Calculated properties

With HISS, we obtain for Cu2Sn3 (space group R-3c, no. 167) a calculated bandgap energy of 0.00 eV.
Calculations on In6Ga6As11P (space group Amm2, no. 38) with r2SCAN yield an effective mass of electrons of 0.04 mₑ.
Calculations on Ca2Zn3In (space group Cm, no. 8) with PBEsol yield a min. optical phonon freq. at Γ (imag. as negative) of 73.37 1/cm.
Calculations on a substitutional Mo impurity at the Nb site in KNaLaNbO5 (space group P4/nmm, no. 129) (substitution level 1/4) with HSE06 yield a substitution energy of 3.14 eV.
Calculations on a substitutional Nb impurity at the Mo site (site 2 of 2) in TaMo3Se8 (space group Imm2, no. 44) (substitution level 1/6) with r²SCAN+D3(BJ) yield a substitution energy of -0.66 eV.
With optB86b-vdW, we obtain for neutral antisite Al on the Ni sublattice in Pt3Ni2CuAl6 (space group Cmmm, no. 65) (24 atoms per supercell) an electronic DOS in a window of about ±0.4 eV centered on the Fermi energy of 0.288 states/eV per atom.
With PBEsol+SOC, we obtain for a substitutional Al impurity at the Ga site (12-fold site) in UIrGa5 (space group P4/mmm, no. 123) (substitution level 1/20) (remark: doubtful: it includes the strain energy of another functional's geometry) a substitution energy of 0.09 eV.
With vdW-DF-C09, we obtain for the (11-20) surface of CaPdCuZn (space group R3m) (6.4 Å film) (remark: doubtful: it includes the strain energy of another functional's geometry) a surface energy of 1.44 J m⁻².
Calculations on a neutral Rh-site vacancy (next to 1 Pd and 11 Rh) in Rh8Pd (space group I4/mmm, no. 139) (supercell of 27 atoms, under rhodium-rich conditions) with HSE06 (remark: doubtful: it includes the strain energy of another functional's geometry) yield a formation energy E_f of 1.90 eV.
With PBE0, we obtain for BaScAuS3 (space group Cmcm) a calculated max. energy gap near EF of 2.765 eV and a calculated energy gap between occupied and unoccupied states of 2.765 eV.
With r2SCAN, we obtain for Al2Mo4W (space group R3m, no. 160) a crystallographic density Dx of 9.526 g/cm^3, an average nearest-neighbor distance of 2.625 Å, a unit cell dimension a of 4.446 Å, a c lattice constant of 18.99 Å, an average nearest-neighbor distance around W (CN = 8) of 2.727 Å and an average nearest-neighbor distance around Mo (CN = 8) of 2.705 Å.
Calculations on TiNb2Mo3 (space group P4/mmm) with BEEF-vdW yield an electronic DOS in a window of about ±0.2 eV centered on the Fermi energy of 1.118 states/eV per atom.
With HISS, we obtain for the (110) surface of RuH (space group Fm-3m) (5.6 Å film) a calculated bandgap energy of 0.00 eV.
With LDA, we obtain for N substituting for Ge (site 2 of 4) in SnGe5 (space group C2221) (1 in 20) an electronic DOS in a window of about ±0.4 eV centered on the Fermi energy of 0.124 states/eV per atom.
Calculations on a substitutional Te impurity at the Br site (site 2 of 5) in CsHf2Br9 (space group P2/c, no. 13) (substitution level 1/36) with SOGGA yield a calculated energy gap between occupied and unoccupied states of 0.393 eV.
Calculations on Fe3Al (space group Immm) with r2SCAN (remark: doubtful: it relaxed to a cell whose proportions differ from the given one's by over 8%) yield a calculated bandgap energy of 0.00 eV. When Fe3Al (Fm-3m) is measured, the band gap is 0 eV (metallic, no gap).